Simulation summary

| crystal | symmetry | method | result |
|---|---|---|---|
| V₅W₄Zn | P4/mmm | r2SCAN | electrons per atom (filled shells, V 3d) 4.0; band centre from the Fermi level (filled shells, V 3d) -1.62 eV; electrons per atom (filled shells, W 5d) 5.1; band centre from the Fermi level (filled shells, W 5d) -2.22 eV; electrons per atom (filled shells, Zn 3d) 9.9; band centre from the Fermi level (filled shells, Zn 3d) -7.14 eV |
| C₁₀H₂₄BrN₂NaO₅ | C2 | r2SCAN+rVV10 | elastic constant (C44) 7.2 GPa; elastic constant (C55) 5.1 GPa; elastic constant (C66) 8.9 GPa; elastic constant (C15) 2.2 GPa; elastic constant (C25) 0.8 GPa; elastic constant (C35) -0.9 GPa |
| FeNi₂Zn | I4/mmm | r2SCAN | absorption of a small sphere in water (400 to 700 nm) 13 μm²/μm³; absorption of a small sphere in water (700 to 1350 nm) 5.9 μm²/μm³ |
| SrIn₂As₂ | P2₁/m | r2SCAN+rVV10 | nearest neighbours (In–As) 2.67 Å; nearest neighbours (Sr–As) 3.10 Å |
| La₂RhGa₃ | Fmmm | r2SCAN | states at the Fermi level 0.67 per eV per atom |
| Y₂NiCu₃Al₄ | P-4m2 | r2SCAN | bulk modulus 104 GPa |
| PrCr₄Al₈ | I4/mmm | r2SCAN | states at the Fermi level 0.27 per eV per atom |
| Y6BiP2S3 | C2/m | r2SCAN | states at the Fermi level per eV per atom of its element (Y 4d) 0.53; states at the Fermi level per eV per atom of its element (Bi 6s) 0.004; states at the Fermi level per eV per atom of its element (Bi 6p) 0.15; states at the Fermi level per eV per atom of its element (P 3p) 0.056; states at the Fermi level per eV per atom of its element (S 3p) 0.065 |
| In2GeI8 | C2/m | r2SCAN with spin–orbit coupling | valence spin splitting 0.00 meV; valence spin splitting coefficient α 0.00 eV Å; conduction spin splitting 0.00 meV; conduction spin splitting coefficient α 0.00 eV Å |
| Sr₃Fe₂RuO₉ | P4/mmm | r2SCAN+U | plasma frequency 1.71 eV; rms Fermi velocity 4.73 ×10⁵ m/s; resistivity times mean free path 79.9 ×10⁻¹⁶ Ω m²; lowest plasma frequency 0.16 eV; highest plasma frequency 2.09 eV; resistivity times mean free path along best axis 53.4 ×10⁻¹⁶ Ω m² |
| Nb₈In | I4/mmm | r2SCAN | permittivity at 633 nm (ε1) -8.5; permittivity at 633 nm (ε2) 26 |
| C₈H₂₄O₁₂Si₈ | R-3 | HSE06 | theoretical band gap 7.4 eV |
| YAu2Ga2 | I4/mmm | r2SCAN | unscreened plasma energy of free electrons 6.04 eV; least unscreened plasma energy over polarisations 4.89 eV; lowest plasmon 13.34 eV; sunlight absorbed by an opaque piece 37 %; daylight through a 10 nm film 24 %; width of hyperbolic range 0.00 eV |
| PdHfF6 | Fm-3m | r2SCAN | sizes of spin moments (with spin-orbit coupling, Pd) 1.47 μB |
| MoRu₂Zn | P4/mmm | r2SCAN | reflectance (450 nm) 58 %; reflectance (550 nm) 61 %; reflectance (633 nm) 58 %; reflectance (650 nm) 57 % |
| LaSn | Cmcm | r2SCAN | bulk modulus 60 GPa |